First-principles data

According to r²SCAN+rVV10, TiSe₂ (0001) grown on CuAl₂ (110) has a work of separation of 0.787 J/m², a shortest distance across of 2.44 Å and a contact potential of 1.03 eV.
At the r²SCAN with HSE06 band edges level, Mo₅Si₃ on top of Si (111) shows an electron barrier of 0.533 eV and a hole barrier of 0.586 eV.
At the a dielectric-dependent hybrid + SOC level, β-Ga2O3/β-AlIn0.5Ga0.5O3 on β-AlIn0.5Ga0.5O3(001) (remark: this method failed a lab check: barrier for holes) shows a hole barrier from the first layer into the second of 0.0216 eV.
At the r2SCAN level, Rh2Ge on Si(110) shows an interface energy of -1.38 J/m².
At the r²SCAN+rVV10 level, NiSi (001) grown on Ni₃Ge (100) shows a work of separation of 4.63 J/m², a shortest distance across of 2.14 Å and a contact potential of -0.336 eV.
According to r²SCAN+rVV10, F-43m BeSe(110) on I41/a BaWO4(101), fit 3 has a work of separation of 0.710 J/m², a shortest distance across of 1.59 Å and an interface dipole of 2.34 eV.
According to r²SCAN+rVV10 with HSE06 band edges, ScAl₃N₄ (010) [wurtzite (11-20)] covered by Ba₃P₂O₈ (0001) has a valence offset (film less substrate) of -1.38 eV and a conduction offset (film less substrate) of 0.638 eV.
According to a dielectric-dependent hybrid + SOC, β-In₀.₂₅Al₀.₇₅GaO₃/β-Ga₂O₃, strained to β-Al₀.₂₅In₀.₂₅Ga₁.₅O₃ (−201) has an electron barrier from the first layer into the second of -0.536 eV, a computed first layer's gap of 5.39 eV and a computed second layer's gap of 4.89 eV.
At the r2SCAN level, rhombohedral strontium orthoarsenate (Sr₃(AsO₄)₂) (R-3m, rhombohedral) shows an electronic permittivity by r2SCAN of 3.15.
According to r²SCAN+rVV10 with HSE06 band edges, P63/mmc Ti3AlC2(0001) on P-4m2 InGaP2(100) [zincblende (110)], fit 2 (remark: this method failed a lab check: a barrier's change between two metals on one substrate) has an electron barrier of 0.721 eV and a hole barrier of 1.06 eV.
At the r²SCAN+rVV10 with HSE06 band edges level, V₂C (110) on a ZnAl₂S₄ (110) substrate (remark: this method failed a lab check: a barrier's change between two metals on one substrate) shows an electron barrier of 0.906 eV and a hole barrier of 2.51 eV.
According to r²SCAN+rVV10 with HSE06 band edges, InSe (0001) (P6₃/mmc) covered by YSF (0001) has a valence offset (film less substrate) of -0.937 eV and a conduction offset (film less substrate) of 1.47 eV.
At the r²SCAN+rVV10 level, RbDyO₂ (0001) grown on Si (111), lattice match 2 shows a shortest distance across of 3.88 Å.
At the r2SCAN level, amorphous SiO2/HfO2 with an oxide layer of 75% La and 25% Ta (remark: a learned potential made the glass) shows a threshold shift of -0.519 V, an added thickness of 3.04 Å and an energy per cation from its crystalline oxide of -0.442 eV.
At the r²SCAN+rVV10 level, R-3m Sr2NBr(10-14) on Pna21 CdP2(100) shows a work of separation of 0.715 J/m², a shortest distance across of 2.15 Å and an interface dipole of -1.56 eV.
According to r²SCAN+rVV10, Fm-3m Pb(111) on I41/amd YVO4(100) (remark: this method failed a lab check: work of separation) has a work of separation of 0.446 J/m².
At the r²SCAN+rVV10 with HSE06 band edges level, Ba₃P₂O₈ (0001) covered by RbF (100) shows a valence offset (film less substrate) of -2.11 eV and a conduction offset (film less substrate) of -1.42 eV.
According to r²SCAN+rVV10 with HSE06 band edges, WC (10-10) on a BaGeF₆ (11-20) substrate (remark: this method failed a lab check: a barrier's change between two metals on one substrate) has an electron barrier of 3.36 eV and a hole barrier of 5.19 eV.
According to r²SCAN+rVV10 with HSE06 band edges, P-4m2 Ga2AsP(100) [zincblende (110)] on P63/mmc CaIn2P2(10-10) has a valence offset (film less substrate) of -1.10 eV and a conduction offset (film less substrate) of -0.486 eV.
At the r²SCAN+rVV10 level, AlGaN₂ (010) [wurtzite (10-10)] grown on Se (10-10) shows a work of separation of 0.624 J/m², a shortest distance across of 1.89 Å and an interface dipole of -0.374 eV.
According to r²SCAN+rVV10, Rb₂PtS₂ (001) grown on CuAlS₂ (110) has a work of separation of 0.327 J/m², a shortest distance across of 3.25 Å and an interface dipole of -2.18 eV.
According to r²SCAN+rVV10, Ag (111) grown on LiO (11-20), lattice match 3 has a shortest distance across of 2.45 Å and an interface dipole of 1.24 eV.
According to r²SCAN+rVV10 with HSE06 band edges, TiRe (110) on a BaPdS₂ (110) substrate (remark: this method failed a lab check: a barrier's change between two metals on one substrate) has an electron barrier of 0.0888 eV and a hole barrier of 1.11 eV.
According to r²SCAN+rVV10, P42/mnm RuO2(101) on Pnma Sr2Sn(101) has a shortest distance across of 2.18 Å and an interface dipole of 2.41 eV.
At the r²SCAN+rVV10 with HSE06 band edges level, R-3m KSmS2(0001) on F-43m GaAs(111)B, fit 2 (remark: 4f levels left out) shows a valence offset (film less substrate) of -1.32 eV and a conduction offset (film less substrate) of 0.462 eV.
At the r²SCAN+rVV10 level, BaMg₂Bi₂ (0001) grown on Ba₂MgWO₆ (100) shows a work of separation of 1.13 J/m², a shortest distance across of 2.04 Å and an interface dipole of 0.343 eV.
At the r²SCAN+rVV10 with HSE06 band edges level, Au (100) on a ZrSiO₄ (110) substrate (remark: this method failed a lab check: a barrier's change between two metals on one substrate) shows an electron barrier of 1.99 eV and a hole barrier of 4.50 eV.
According to r²SCAN+rVV10, double-layer MoO₃ (remark: this method failed a lab check: normal stiffness) has a normal stiffness of 64.9 GPa/nm.
According to r2SCAN, orthorhombic BaCuScS₃ (Cmcm, orthorhombic) has a bulk modulus of 65 GPa.
At the r2SCAN level, RuY on amorphous Al2O3 (remark: a learned potential made the glass; this method failed a lab check: effective work function on HfO₂) shows an effective work function of 3.30 eV.
According to r²SCAN+rVV10, NbRu (101) grown on ErAuSn (100) (remark: this method failed a lab check: work of separation) has a work of separation of 2.56 J/m².
At the r²SCAN+rVV10 level, F-43m TiNiSn(110) on I-42d CuGaS2(110) shows a work of separation of 1.90 J/m², a shortest distance across of 2.29 Å and an interface dipole of -0.690 eV.